First-principles data

Q: What does r²SCAN+rVV10 give for amorphous Se-Ge-Te (30 at.% Ge and 28 at.% Te, balance Se) (remark: a learned potential made the glass)?
A: The harmonic heat capacity at 500 K is 0.270 J g⁻¹ K⁻¹ and the harmonic heat capacity at 600 K is 0.272 J g⁻¹ K⁻¹.

Task: estimate the r²SCAN result for amorphous Mo77Co23 (remark: a learned potential made the glass; some cells are partly ordered).
Answer: harmonic heat capacity at 100 K 0.178 J g⁻¹ K⁻¹, harmonic heat capacity at 150 K 0.227 J g⁻¹ K⁻¹, harmonic heat capacity at 200 K 0.249 J g⁻¹ K⁻¹, harmonic heat capacity at 250 K 0.261 J g⁻¹ K⁻¹, harmonic heat capacity at 300 K 0.268 J g⁻¹ K⁻¹ and harmonic heat capacity at 400 K 0.275 J g⁻¹ K⁻¹

Q: What does r²SCAN+rVV10 give for amorphous Si35Ge29Se36 (remark: a learned potential made the glass)?
A: The harmonic heat capacity at 500 K is 0.403 J g⁻¹ K⁻¹ and the harmonic heat capacity at 600 K is 0.408 J g⁻¹ K⁻¹.

Task: estimate the r²SCAN+rVV10 result for amorphous Ge7Se68S25 (remark: a learned potential made the glass).
Answer: harmonic heat capacity at 500 K 0.364 J g⁻¹ K⁻¹ and harmonic heat capacity at 600 K 0.366 J g⁻¹ K⁻¹

Q: What does r²SCAN+rVV10 give for amorphous C-Si-N-O (39 at.% Si, 13 at.% N and 7 at.% O, balance C, mass density 2.547 g cm⁻³) (remark: a learned potential made the glass)?
A: The harmonic heat capacity at 100 K is 0.190 J g⁻¹ K⁻¹, the harmonic heat capacity at 150 K is 0.361 J g⁻¹ K⁻¹, the harmonic heat capacity at 200 K is 0.518 J g⁻¹ K⁻¹, the harmonic heat capacity at 250 K is 0.653 J g⁻¹ K⁻¹, the harmonic heat capacity at 300 K is 0.764 J g⁻¹ K⁻¹ and the harmonic heat capacity at 400 K is 0.927 J g⁻¹ K⁻¹.

Task: estimate the r²SCAN+rVV10 result for amorphous Si23.1Ca20.5O35.5N20.9 (remark: a learned potential made the glass).
Answer: harmonic heat capacity at 500 K 0.892 J g⁻¹ K⁻¹ and harmonic heat capacity at 600 K 0.937 J g⁻¹ K⁻¹

Task: estimate the r²SCAN+rVV10 result for amorphous Si28.4Ca10.9B2.5O32N26.2 (remark: a learned potential made the glass).
Answer: harmonic heat capacity at 500 K 0.932 J g⁻¹ K⁻¹ and harmonic heat capacity at 600 K 0.990 J g⁻¹ K⁻¹

Q: What does r²SCAN+rVV10 give for amorphous silicon aluminum titanium oxide (Si0.64Al0.27Ti0.09O1.865) (remark: a learned potential made the glass)?
A: The harmonic heat capacity at 100 K is 0.262 J g⁻¹ K⁻¹, the harmonic heat capacity at 150 K is 0.415 J g⁻¹ K⁻¹, the harmonic heat capacity at 200 K is 0.543 J g⁻¹ K⁻¹, the harmonic heat capacity at 250 K is 0.650 J g⁻¹ K⁻¹, the harmonic heat capacity at 300 K is 0.739 J g⁻¹ K⁻¹ and the harmonic heat capacity at 400 K is 0.872 J g⁻¹ K⁻¹.

Q: What does r²SCAN+rVV10 give for amorphous Te-Ge-Ga (18 at.% Ge and 16 at.% Ga, balance Te) (remark: a learned potential made the glass)?
A: The harmonic heat capacity at 100 K is 0.180 J g⁻¹ K⁻¹, the harmonic heat capacity at 150 K is 0.204 J g⁻¹ K⁻¹, the harmonic heat capacity at 200 K is 0.214 J g⁻¹ K⁻¹, the harmonic heat capacity at 250 K is 0.220 J g⁻¹ K⁻¹, the harmonic heat capacity at 300 K is 0.223 J g⁻¹ K⁻¹ and the harmonic heat capacity at 400 K is 0.226 J g⁻¹ K⁻¹.

Q: What does r²SCAN+rVV10 give for In22.5Si7.7Ga4.1W2.6O63.1 glass (remark: a learned potential made the glass)?
A: The harmonic heat capacity at 500 K is 0.478 J g⁻¹ K⁻¹ and the harmonic heat capacity at 600 K is 0.496 J g⁻¹ K⁻¹.

Q: What does r²SCAN+rVV10 give for amorphous Ge-S-Se (37 at.% S and 15 at.% Se, balance Ge) (remark: a learned potential made the glass)?
A: The harmonic heat capacity at 500 K is 0.413 J g⁻¹ K⁻¹ and the harmonic heat capacity at 600 K is 0.417 J g⁻¹ K⁻¹.

Task: estimate the r²SCAN+rVV10 result for amorphous gallium tin zinc oxide (Ga0.35Sn0.33Zn0.32O1.505) (remark: a learned potential made the glass).
Answer: harmonic heat capacity at 500 K 0.515 J g⁻¹ K⁻¹ and harmonic heat capacity at 600 K 0.532 J g⁻¹ K⁻¹

Task: estimate the r²SCAN+rVV10 result for amorphous hafnium titanium scandium oxide (Hf0.74Ti0.15Sc0.11O1.945) (remark: a learned potential made the glass).
Answer: harmonic heat capacity at 500 K 0.373 J g⁻¹ K⁻¹ and harmonic heat capacity at 600 K 0.386 J g⁻¹ K⁻¹

Task: estimate the r²SCAN+rVV10 result for amorphous Se-As-Ge-Ga (26 at.% As, 26 at.% Ge and 17 at.% Ga, balance Se) (remark: a learned potential made the glass).
Answer: harmonic heat capacity at 500 K 0.327 J g⁻¹ K⁻¹ and harmonic heat capacity at 600 K 0.329 J g⁻¹ K⁻¹

Q: What does r²SCAN+rVV10 give for amorphous aluminum silicon oxide (Al0.57Si0.43O1.715) (remark: a learned potential made the glass)?
A: The harmonic heat capacity at 100 K is 0.248 J g⁻¹ K⁻¹, the harmonic heat capacity at 150 K is 0.411 J g⁻¹ K⁻¹, the harmonic heat capacity at 200 K is 0.551 J g⁻¹ K⁻¹, the harmonic heat capacity at 250 K is 0.668 J g⁻¹ K⁻¹, the harmonic heat capacity at 300 K is 0.764 J g⁻¹ K⁻¹ and the harmonic heat capacity at 400 K is 0.903 J g⁻¹ K⁻¹.

Task: estimate the r²SCAN+rVV10 result for amorphous As-Ge-Se (31 at.% Ge and 31 at.% Se, balance As) (remark: a learned potential made the glass).
Answer: harmonic heat capacity at 100 K 0.220 J g⁻¹ K⁻¹, harmonic heat capacity at 150 K 0.269 J g⁻¹ K⁻¹, harmonic heat capacity at 200 K 0.292 J g⁻¹ K⁻¹, harmonic heat capacity at 250 K 0.305 J g⁻¹ K⁻¹, harmonic heat capacity at 300 K 0.312 J g⁻¹ K⁻¹ and harmonic heat capacity at 400 K 0.320 J g⁻¹ K⁻¹